Computed values

With M06, we obtain for tetragonal SiGe$_7$ [P$\bar{4}$m2] a theoretical min. direct gap of 1.205 eV. With RS-DDH+SOC, we obtain for tetragonal AuNa$_2$K$_3$O$_2$Te [P$\bar{4}$m2] (+2% (001) biaxial strain) a theoretical min. direct gap of 3.770 eV. With MVS, we obtain for tetragonal YLaLi$_2$S$_4$ [I$\bar{4}$m2] a theoretical min. direct gap of 2.895 eV. With DFT-PBEsol, we obtain for tetragonal Al$_2$InAg$_3$Se$_6$ [I$\bar{4}$] a theoretical min. direct gap of 0.631 eV.